Computed values

monoclinic CrKP2S7 (space group C2) by r2SCAN shifted to the HSE06 gap → n(589 nm, E ⊥ ab) 2.23, refractive index along the b axis at 589 nm 2.41, refractive index along the a axis at 589 nm 2.46
Cs2PaSe3 (space group C2/m) by r2SCAN+rVV10 shifted to the HSE06 gap → n(589 nm, E ⊥ ab) 2.13, refractive index along the b axis at 589 nm 2.18, refractive index along the a axis at 589 nm 2.19